the reaction H2O* + Cl* → HCl* + OH* on Rh(211) precovered with 5.6 Cl per nm², 1.07 nm² cell by rev-vdW-DF2 → O-H bond length in the transition state (breaking bond) 2.39 Å, length of the forming H-Cl bond in the transition state 1.32 Å, magnitude of the imaginary frequency at the transition state in the rigid-slab approximation 274 cm-1, Bader charge on the adsorbate in the transition state (net) -0.31 e, ZPE correction to the forward barrier -0.10 eV
elementary step CH3OH* + F* ⟶ CH3O* + HF* on F-precovered Ir(211) at 12.8 F per nm², A = 1.09 nm² by rev-vdW-DF2 (remark: the layer rearranges into a higher form than its reference, and a lower one may exist) → O-H bond length in the transition state (breaking bond) 1.93 Å, length of the forming H-F bond in the transition state 0.97 Å, magnitude of the imaginary frequency at the transition state in the rigid-slab approximation 520 cm-1, Bader charge on the adsorbate in the transition state (net) -0.10 e, ZPE correction to the forward barrier -0.08 eV